Calculated properties

optB88-vdW//rev-vdW-DF2 run on decomposition of surface-bound CH2C to surface-bound CHC and H on Ir(111) with 3.9 coadsorbed N atoms per nm², A = 1.03 nm² (remark: not checked against measurements) finished: energy change of the surface reaction, each species adsorbed on its own = 0.93 eV
transition-state theory on rev-vdW-DF2//r2SCAN+rVV10 run on pristine InP(110), reaction Sb(CH3)3(g) → Sb(CH3)2* + CH3* (dissociative adsorption; Sb(CH3)2 goes to the P atom and CH3 to the In atom) at two bonded surface atoms (bare In and bare P), simulation cell of area 1.47 nm² (remark: r2SCAN+rVV10 missed its lab check on barriers; a higher saddle may lie on the way) finished: log10 reaction rate (s⁻¹ per free site, from the gas, 1 Torr, 400 °C) = -5.7, log10 reaction rate (s⁻¹ per free site, from the gas, 1 Torr, 550 °C) = -4.5, log10 reaction rate (s⁻¹ per free site, from the gas, 1 Torr, 700 °C) = -3.6, base-10 logarithm of the forward reaction rate constant (s⁻¹) from the adsorbed complex at 400 °C = -1.0, base-10 logarithm of the forward reaction rate constant (s⁻¹) from the adsorbed complex at 550 °C = 1.4, base-10 logarithm of the forward reaction rate constant (s⁻¹) from the adsorbed complex at 700 °C = 3.0
rev-vdW-DF2//r2SCAN+rVV10 run on bare monoclinic HfO2(-111), reaction SiH3(NSi2H6) → SiH3* + NSi2H6* (dissociative adsorption), 1.31 nm² cell (remark: not checked against measurements) finished: energy of adsorption of the unreacted species (exothermic taken as negative) = -1.45 eV, reaction energy ΔE_r with respect to the isolated reactants = -1.92 eV
DFT-r2SCAN run on amorphous Ga-Zn oxide (Ga:Zn = 1:5), O atom (neighbours Ga at 1.83 Å (which has 4 O), Zn at 2.04 Å (4 O), Zn at 2.08 Å (4 O), Zn at 2.23 Å (5 O); 3.88 Å from the defect) at an O vacancy (charge +2; the missing O was bonded to 4 Zn; nearest metals Zn at 1.6 Å, Zn at 1.9 Å, Zn at 2.2 Å, Zn at 2.5 Å and Zn at 3.1 Å) (remark: not checked against measurements; a learned potential made the glass; includes a lasting rearrangement of the glass; without the cell's charged background, about 0.2 eV higher per unit of positive charge; with the core hole its sign may differ) finished: initial-state contribution to the O 1s binding energy shift from the average over O atoms in the defect-free film = 0.00 eV, change in the atom's initial-state O 1s binding energy on introducing the defect = -0.82 eV
r2SCAN ΔSCF on r2SCAN+rVV10 geometries run on SiO2(101) (α-cristobalite, single SiOH: 4.9 nm⁻²), surface O atom (bonded to H and Si, and to Hf of the adsorbate; level with the adsorbate-free surface's top heavy atom) beside the adsorbed product of the step O-HfCl3* + Me2NNH2 → O-HfCl2(NHNMe2)* + HCl (earlier: HfCl4 binds at O-H and loses Cl as HCl), θ = 0.61 nm⁻² (remark: its lab check passed, but had no case like this; the product may have lower forms) finished: BE(O 1s) relative to E_vac of the surface prior to adsorption (single-line experimental calibration) = 539.19 eV, oxygen 1s core-electron binding energy shift (ΔCEBE) from the same level in the substrate = 1.21 eV, O 1s initial-state shift vs. the substrate line = 1.07 eV, O 1s final-state shift vs. the substrate line = 0.14 eV
r2SCAN+rVV10 run on clean GaSb(110), etch step (*Sb)2(*SbF)GaF → the surface without it + GaF(g) (GaF leaving; once the site has reacted with 1 F2), cell area 1.58 nm² (remark: not checked against measurements; it's only for a move to another site; the saddle may be that of another motion) finished: activation barrier = 1.75 eV, E_a,rev (from the adsorbed products) = 0.86 eV, overall barrier including desorption (largest rise from any state to a later one) = 1.88 eV
DFT-PBEsol run on β-Si3N4(0001) functionalized with NH2 at 6.0/nm² and NH at 6.0/nm², band of the symmetric N-H stretch of hydrogen-bonded NH2 bonded to Hf and Si (one mode per cell) at the reacting site before the step N-H* + N-HfCl3* → (N)2HfCl2* + HCl (earlier: HfCl4 binds at N-H and loses Cl as HCl), simulation cell of 1.5 nm² (remark: not checked against measurements) finished: per-cell infrared absorption intensity for light polarized normal to the surface = 0.2 km/mol
DFT (LDA) run on magnesium and zirconium co-doped AlN, rocksalt phase, at 12.5% and 12.5% of the cation sites, respectively, stress-free, Al36Mg6Zr6N48 SQS supercell, one configuration (remark: the same calculation in r2SCAN+rVV10 missed its lab check) finished: E − E_wz = 59.3 meV per formula unit
ωB97M-V/SMD//B3LYP-D4 run on Si–H bond cleavage by water, assisted by aqueous H3PO4, in Si(SiH3)2(OH)-H (a cluster model of Si), explicit solvation by 3 further H2O, 1 mol dm⁻³ etchant, by an associative mechanism (remark: this method missed its lab check) finished: electronic energy ΔE of the prereaction complex referenced to the free reactants = -37.9 kJ/mol, electronic energy ΔE of transition state 1 (2 hydrogen transfers and Si–O bond formation) referenced to the free reactants = 39.4 kJ/mol, electronic energy of intermediate 1 (adduct) referenced to the infinitely separated reactants = 26.9 kJ/mol, electronic energy change from the isolated reactants to transition state 2 (hydrogen transfer) = 48.2 kJ/mol, electronic energy of the second intermediate (adduct) relative to the isolated reactants = 41.0 kJ/mol, electronic energy of the third transition state relative to the separated reactants (Si-H breaks and H transfer) = 54.9 kJ/mol
binary-encounter-Bethe (BEB) theory on G0W0 levels//ωB97X-D3(BJ) run on gaseous Zr(NMe2)(OH), name: (dimethylamido)(hydroxo)zirconium (remark: not checked against measurements; a ground state's spin is unsure; spin-contaminated) finished: total electron ionization cross section at 50 eV = 16.7 Å², total electron ionization cross section at 70 eV = 17.2 Å², total electron ionization cross section at 100 eV = 16.5 Å², total electron ionization cross section at 200 eV = 12.9 Å², total electron ionization cross section at 500 eV = 7.54 Å², total electron ionization cross section at 1000 eV = 4.56 Å²
HSE06 ΔSCF on r2SCAN geometries run on a-InGaZnO4 (low density, 5.24 g/cc), O atom (of a hydroxyl; neighbours Zn at 2.03 Å (which has 4 O), Zn at 2.12 Å (5 O), In at 2.37 Å (5 O); H at 0.968 Å; 0.97 Å from the defect) at interstitial H (charge -1; as a hydroxyl; nearest metals Zn at 2.5 Å, Zn at 2.6 Å, In at 2.8 Å, Ga at 2.9 Å and Zn at 3.1 Å) (remark: a learned potential made the glass; the structure isn't a minimum in HSE06; metals trap two of the electrons, and in HSE06 such forms are almost never as stable as charge +1; without the cell's charged background, about 0.2 eV higher per unit of positive charge) finished: E_B(O 1s) − ⟨E_B(O 1s, defect-free film)⟩ = 1.61 eV
ωB97M-V/C-PCM//B3LYP-D4 run on acidic Si–O hydrolysis (cluster: Si(OSiH3)2(OH)-OH, model for: SiO2, etchant: aq. H3O⁺), explicit solvation by 3 further H2O, 1 mol dm⁻³ etchant, by an associative mechanism (remark: this method missed its lab check; the change with temperature is unreliable; probably too high, as the hydronium must stay beside the bond) finished: log10 of the Eyring rate constant per bond (s⁻¹) at 80 °C and 1 M etchant = 0.8, log10 of the Eyring rate constant per bond (s⁻¹) at 160 °C and 1 M etchant = 1.3
PBE0-D3(BJ) on r2SCAN+rVV10 geometries run on vitreous Nb2O5, one Kr atom, at one cell's bottleneck, in a ring of 6 Nb and 6 O atoms, centred 1.84 Å from the nearest atom of the undisturbed glass, closest contact Kr to O 2.70 Å (remark: not checked against measurements; a learned potential made the glass) finished: energy barrier for permeation from the gas phase to the highest saddle point on the most favourable path through the glass = 2.44 eV, activation energy for diffusion, from the most stable site to the top of the easiest path through the glass = 2.06 eV
DFT-HSE06 run on ordered Mg0.5Zn0.5Se [P-4m2, No. 115], Re_Zn defect, alloy with ordered site occupancies (remark: spin-orbit coupling matters here, and is left out; less sure for a partly filled d or f shell; the host's gap may be too narrow) finished: transition level ε(2+/1+) measured from the VBM = 0.83 eV, transition level ε(2+/1+) measured down from the CBM = 2.11 eV, transition level ε(1+/0) measured from the VBM = 1.42 eV, transition level ε(1+/0) measured down from the CBM = 1.53 eV
r2SCAN-D4//ωB97X-D3(BJ) run on gaseous RhCp(CO)(thf), name: carbonyl(cyclopentadienyl)(tetrahydrofuran)rhodium (remark: not checked against measurements) finished: ionization energy without geometry relaxation = 6.21 eV, IP_ad = 5.96 eV, adiabatic electron affinity (optimised anion fragmented but still loosely held together) = 0.95 eV
optB86b-vdW on r2SCAN geometries run on Ni2Si [Pnma], Ag migration by the vacancy mechanism, on Ni's site, paired with a vacancy of Ni, axes b < a < c (remark: not checked against measurements; activation energies built on it missed their lab check) finished: diffusion barrier along [010] = 1.22 eV, upper bound on E_m for in-plane migration in (001) = 1.36 eV, upper limit on the migration energy for diffusion in all three dimensions = 1.55 eV, highest saddle-point energy for solute jumps, relative to the most stable solute–vacancy pair = 1.21 eV